| crystal | system | method | remark | alloy formation energy referenced to the corresponding SnGeSe<sub>2</sub> and SnGeS<sub>2</sub> sheets [meV/atom] |
|---|---|---|---|---|
| Sn<sub>2</sub>Ge<sub>2</sub>Se<sub>3</sub>S | freestanding sheet | DFT (PBEsol) | doubtful: it includes the strain energy of another functional's geometry | -5.261 |